DFT results

Within r²SCAN, Au substituting for Pt in TiCoPtCu (Pmmm) (1 in 8) is found to have a lattice constant a of 3.522 Å, a lattice constant b of 3.738 Å, a lattice constant c of 3.938 Å, a mean distance from the doped site to its 12 nearest neighbours of 2.665 Å and a change in volume per atom of 0.574 %.

Within r²SCAN, O-site As (1-fold site) in α-V₂O₅ (substitution level 1/20) is found to have a lattice constant a of 3.565 Å, a lattice constant b of 11.65 Å, a lattice constant c of 4.403 Å, a mean distance from the doped site to its nearest neighbour of 1.721 Å and a change in volume per atom of 2.483 %.

Within r²SCAN, orthorhombic NbAsSe (Immm, #71) is found to have a lattice constant a of 3.634 Å, a lattice constant b of 5.106 Å, a lattice constant c of 12.31 Å, a density of 7.177 g/cm³, a mean distance to the nearest neighbour of 2.644 Å and a mean distance from Nb to its 9 nearest neighbours of 2.753 Å.

Cu3Au-type ZrPt₃ was studied in r²SCAN, where its lattice constant a equals 4.022 Å, its density equals 17.26 g/cm³, its mean distance to the nearest neighbour equals 2.844 Å and its shortest distance between two atoms equals 2.844 Å. Experiment gives it a = 3.99 Å.

Within r2SCAN+D3(BJ), InPbTe (C2/m) is found to have a lattice constant a of 7.868 Å, a lattice constant b of 4.513 Å, a lattice constant c of 13.03 Å, a density of 6.592 g/cm³, a mean distance to the nearest neighbour of 2.880 Å and a mean distance from Pb to its 4 nearest neighbours of 2.887 Å.

Within r²SCAN, Cd-site Sb in zinc-blende CdSe (substitution level 1/16) is found to have a lattice constant a of 6.182 Å, a mean distance from the doped site to its 4 nearest neighbours of 2.808 Å and a change in volume per atom of 2.379 %.

trigonal TaFeB (P31m, #157) was studied in GGA-PBEsol, where its lattice constant a equals 5.913 Å and its lattice constant c equals 3.172 Å.

Within r2SCAN+D3(BJ), Se-site P in rhombohedral Sb₂Se₂Te (R-3m, #166) (substitution level 1/14) is found to have a lattice constant a of 4.092 Å, a lattice constant c of 29.40 Å, a mean distance from the doped site to its 3 nearest neighbours of 2.635 Å and a change in volume per atom of -1.373 %.